First-principles data

At the r²SCAN level, V(Ag)⁰ in Ca₂AgZn₂P₃ [P6₃/mmc, hexagonal] (48-atom supercell) (remark: doubtful) shows a total magnetic moment per cell of 0.250 μ_B and a largest atomic spin magnetic moment of 0.041 μ_B.
According to GGA-PBEsol, Ba₃Cu₂O₆ [I4/mmm, tetragonal] has an elastic modulus C33 of 169.0 GPa, an elastic modulus C44 of 42.47 GPa, a polycrystalline Poisson's ratio ν (Hill average) of 0.299, a longitudinal acoustic velocity (polycrystalline average) of 5.104 km/s, a polycrystalline transverse sound velocity of 2.732 km/s and a Debye temperature (elastic) of 370.2 K.
According to HSE03, Fe₄Co₂SnSi [P4̄m2, tetragonal] has a calculated E_gap of 0.00 eV.
At the GGA-PBEsol level, Pt₃AgCu₈ [C2/m, monoclinic] shows an E_f of -0.08 eV per atom.
At the GGA-PBEsol level, V(Te)⁰ (next to 3 Ga) in CuGa₅Te₈ [P4̄2m, tetragonal] (28 atoms per supercell, pure elements as reference) shows a ΔEf of 2.07 eV.
At the PET-OMAD-S (machine-learned potential) level, a neutral W vacancy (site 1 of 2) in TaW4N5 [P-6m2] (40-atom cell, from the pure elements) shows a ΔEf of -1.66 eV.
At the WC level, the (010) surface of SrZnSn2 [P21/m] (11.3 Å film) shows a density of states N(E) averaged over approximately EF ± 0.2 eV of 0.399 states/eV per atom.
At the DFT-LDA level, a (112̄0)-oriented film of BaMgAu₂ (roughly 14 angstroms thick, using the ordered phase's crystallographic axes) shows a density of states N(E) averaged over approximately EF ± 0.2 eV of 0.508 states/eV per atom.